{"formula": "ZnTe", "case": "Sb substituting for Te, charge state -1, free-carrier scattering neglected, defect concentration 1 × 10²⁰ cm⁻³", "xc": "PBEsol (partly with r2SCAN force constants) + T-matrix and Boltzmann transport", "remark": "the same calculation in r2SCAN missed its lab check on dopants that give free carriers; the defect's scattering is probably a little low; the change in the bonds probably reaches beyond the atoms calculated", "mean defect scattering rate of 0.5 THz phonons [ns⁻¹]": 0.0076, "mean defect scattering rate of 1 THz phonons [ns⁻¹]": 0.47, "mean defect scattering rate of 1.5 THz phonons [ns⁻¹]": 14, "mean defect scattering rate of 2 THz phonons [ns⁻¹]": 6.6}
{"formula": "monoclinic HfO2", "sg": "P21/c", "case": "P on O's site, threefold O site, charge -1, P relaxed off the site, no free-carrier scattering, 1e20 defects/cm³", "xc": "HSE06 (partly with r2SCAN force constants) + T-matrix and Boltzmann transport", "remark": "the same calculation in r2SCAN missed its lab check on dopants that give free carriers; the defect's scattering is probably a little low; the host's anharmonic force constants fit less well than usual", "mean defect scattering rate of 1.5 THz phonons [ns⁻¹]": 5.9, "mean defect scattering rate of 2 THz phonons [ns⁻¹]": 37, "mean defect scattering rate of 3 THz phonons [ns⁻¹]": 86, "mean defect scattering rate of 4 THz phonons [ns⁻¹]": 83, "mean defect scattering rate of 6 THz phonons [ns⁻¹]": 130, "mean defect scattering rate of 8 THz phonons [ns⁻¹]": 140}